interstitial H near the HfO$_2$/GaN(0001) interface, HfO$_2$/GaN(000-1) (N face) interface 2, 0.1 Å into the GaN, 1 N bonded at q = +1, 3 Hf bonded at q = -1
functional: HISS
remark: one site in one model; one charge is only metastable; the H stays a proton, with its electrons on the stack's own atoms; the same calculation in HSE06 missed its lab check
E$_t$ − E$_v$ (+1/0), GaN: 4.34 eV

a Ga vacancy near the interface of pseudomorphic Al0.5Ga0.5N on GaN(0001), 1.6 Å into the GaN from interface 2, the N face, (000-1), of GaN against Al0.5Ga0.5N, at a site bonded to 4 N
functional: TASK
remark: one site in one model; one charge is only metastable; the defect moves or rebonds away from this site; not converged with the cell's size; the same calculation in HSE06 missed its lab check
E$_t$ − E$_v$ (+4/+3), GaN: -0.53 eV

an O vacancy near the interface of SiO2 on the polar faces of GaN, 1.4 Å into the amorphous SiO2 from interface 2, the N face, (000-1), of GaN against SiO2
functional: r2SCAN
remark: one site in one model; a metastable level in HSE06; the same calculation in HSE06 missed its lab check
E$_t$ − E$_v$ (+1/0), GaN: 0.72 eV

interstitial O near the Al$_2$O$_3$/GaN(0001) interface, 3.8 Å into a-Al$_2$O$_3$, interface 1 = Ga-face (0001) GaN in contact with Al$_2$O$_3$, 2 Al + 1 O bonding in the 0 charge state, 3 Al bonding in the -2 charge state
functional: HISS
remark: one site in one model; a metastable level in HSE06; the same calculation in HSE06 missed its lab check
E$_t$ − E$_v$ (0/-1), GaN: 1.76 eV
E$_t$ − E$_v$ (-1/-2), GaN: 0.81 eV